First-principles data

Crystal; System; Theory; Remark; Result
•O=Al2 center near the interface of a-Al2O3 with single-layer MoS2; distance from interface 2 into the amorphous Al2O3: 2.0 Å; HISS; "one site in one model; the defect moves or rebonds away from this site; the same calculation in HSE06 missed its lab check"; ε(+1/0) − E_VBM (monolayer MoS2) 0.38 eV
O vacancy near the interface of an amorphous HfO2 layer on a MoS2 monolayer; d = 3.1 Å from interface 1 into a-HfO2, local coordination 3 × Hf; r²SCAN+rVV10; "one site in one model; one charge is only metastable; a lower structure may be missing; the same calculation in HSE06 missed its lab check"; ε(+2/+1) − E_VBM (monolayer MoS2) 1.74 eV
an S vacancy near the interface of amorphous SiO2 on monolayer MoS2; 1.5 Å into the monolayer MoS2 from interface 1; TASK; "one site in one model; one charge is only metastable; a nearby site is lower; a lower state of another sort isn't counted; includes a wider rearrangement of the stack; a broken-symmetry spin state; the same calculation in HSE06 missed its lab check"; ε(-1/-2) − E_VBM (monolayer MoS2) 2.14 eV
V_S near the h-BN/1L-MoS2 interface; in monolayer MoS2, 1.5 Å from interface 2, coordinated by 3 Mo; TASK; "one site in one model; includes a wider rearrangement of the stack; not converged with the cell's size; a broken-symmetry spin state; the same calculation in HSE06 missed its lab check"; ε(0/-1) − E_VBM (monolayer MoS2) 1.38 eV